{"compound": "cubic Ni2ZrSc", "space_group": "Fm-3m, #225", "method": "TM", "remark": "doubtful: it includes the strain energy of another functional's geometry", "formation enthalpy [eV atom⁻¹]": -0.38}
{"compound": "monoclinic In2CdGeSbAs3", "space_group": "Cm, #8", "method": "HSE06", "formation enthalpy [eV atom⁻¹]": -0.21}
{"compound": "hexagonal Zn3S2Te", "space_group": "P63mc, #186", "method": "PET-OMAD-S (machine-learned potential)", "formation enthalpy [eV atom⁻¹]": -0.62}
{"compound": "CaYCdAg", "space_group": "F-43m", "method": "rev-vdW-DF2", "formation enthalpy [eV atom⁻¹]": -0.32}
{"compound": "cubic OsV", "space_group": "Pm-3m, #221", "method": "HSE06", "formation enthalpy [eV atom⁻¹]": -0.34}
{"compound": "tetragonal Cd5S4Te", "space_group": "I-4m2, #119", "method": "SCAN+rVV10", "remark": "doubtful: it includes the strain energy of another functional's geometry", "formation enthalpy [eV atom⁻¹]": -0.69}
{"compound": "hexagonal AlRuNb4C2", "space_group": "P-6m2, #187", "method": "r2SCAN+SOC", "formation enthalpy [eV atom⁻¹]": -0.54}
{"compound": "tetragonal Ru5NbSi4", "space_group": "P4/mmm, #123", "method": "r2SCAN+rVV10", "remark": "doubtful: it includes the strain energy of another functional's geometry", "formation enthalpy [eV atom⁻¹]": -0.60}
{"compound": "orthorhombic caesium orthovanadate", "space_group": "Imm2, #44", "method": "PBEsol", "formation enthalpy [eV atom⁻¹]": -2.14}
{"compound": "Ti2MoWGe4Si4", "space_group": "C222", "method": "r2SCAN", "formation enthalpy [eV atom⁻¹]": -0.25}
{"compound": "monoclinic SnHf2Te3H6", "space_group": "Cm, #8", "method": "TM", "formation enthalpy [eV atom⁻¹]": -0.22}
{"compound": "hexagonal Al3NiTa2", "space_group": "P63/mmc, #194", "method": "r2SCAN+rVV10", "formation enthalpy [eV atom⁻¹]": -0.53}
{"compound": "monoclinic W4InScCu2O16", "space_group": "C2, #5", "method": "PBEsol", "formation enthalpy [eV atom⁻¹]": -2.07}
{"compound": "cubic ZnNb3", "space_group": "Pm-3m, #221", "method": "PET-OMat-S (machine-learned potential)", "formation enthalpy [eV atom⁻¹]": 0.02}
{"compound": "tetragonal aluminium monoxycarbide", "space_group": "P-4m2, #115", "method": "HSE06", "remark": "doubtful: it includes the strain energy of another functional's geometry", "formation enthalpy [eV atom⁻¹]": -1.35}
{"compound": "ZnSiSb2", "space_group": "Pna21", "method": "r2SCAN", "formation enthalpy [eV atom⁻¹]": -0.01}
{"compound": "tetragonal Cd2AsAt", "space_group": "I-42d, #122", "method": "rev-vdW-DF2", "remark": "doubtful: it includes the strain energy of another functional's geometry", "formation enthalpy [eV atom⁻¹]": -0.26}
{"compound": "NaYS2", "space_group": "I41/amd", "method": "AM05", "remark": "doubtful: it includes the strain energy of another functional's geometry", "formation enthalpy [eV atom⁻¹]": -1.78}
{"compound": "ScNi4Pb", "space_group": "Cmmm", "method": "optB86b-vdW", "formation enthalpy [eV atom⁻¹]": -0.14}
{"compound": "hexagonal ZrYB4", "space_group": "P6/mmm, #191", "system": "1 + 1 superlattice", "method": "HSE06", "formation enthalpy [eV atom⁻¹]": -0.88}
{"compound": "hexagonal Ir6WNb", "space_group": "P-6m2, #187", "method": "r2SCAN", "formation enthalpy [eV atom⁻¹]": -0.53}
{"compound": "monoclinic CdAg2SiSe3Te", "space_group": "Cm, #8", "method": "LDA", "remark": "doubtful: it includes the strain energy of another functional's geometry", "formation enthalpy [eV atom⁻¹]": -0.21}
{"compound": "orthorhombic MoW3", "space_group": "Pmm2, #25", "method": "r2SCAN", "formation enthalpy [eV atom⁻¹]": 0.11}
{"compound": "hexagonal Ga2PtAgTi2", "space_group": "P-6m2, #187", "method": "r2SCAN+SOC", "formation enthalpy [eV atom⁻¹]": -0.52}
{"compound": "Nb3Ru", "space_group": "P4/mmm", "method": "PET-OMAD-S (machine-learned potential)", "formation enthalpy [eV atom⁻¹]": -0.18}
{"compound": "monoclinic dicalcium diphosphate", "space_group": "C2/m, #12", "method": "MACE-MPA-0+D3(BJ) (machine-learned potential)", "formation enthalpy [eV atom⁻¹]": -3.00, "expt.": "Ca2P2O7 (beta, P41): formation enthalpy -3338.8 kJ/mol, or -3.1458 eV/atom (298 K)"}
{"compound": "orthorhombic AlInB2P4", "space_group": "Pmm2, #25", "method": "GAM", "formation enthalpy [eV atom⁻¹]": 0.19}
{"compound": "monoclinic Hf4Si3Ge", "space_group": "Pm, #6", "method": "PBEsol", "formation enthalpy [eV atom⁻¹]": -0.85}
{"compound": "half-Heusler NbRuSb", "space_group": "F-43m", "method": "PET-OMat-S+D3(BJ) (machine-learned potential)", "formation enthalpy [eV atom⁻¹]": -0.38}
{"compound": "monoclinic BiLaBa2O6", "space_group": "C2/m, #12", "method": "r2SCAN", "formation enthalpy [eV atom⁻¹]": -2.60}
{"compound": "rhombohedral potassium peroxodicarbonate", "space_group": "R-3c, #167", "method": "PBEsol", "formation enthalpy [eV atom⁻¹]": -1.43}
{"compound": "tetragonal ScSr2O3Cl", "space_group": "P4/nmm, #129", "method": "MS1", "remark": "doubtful: it includes the strain energy of another functional's geometry", "formation enthalpy [eV atom⁻¹]": -3.16}